Computed values

gaseous NHiPr, name: isopropylaminyl radical / ωB97X-D3(BJ) / ZPE correction 2.907 eV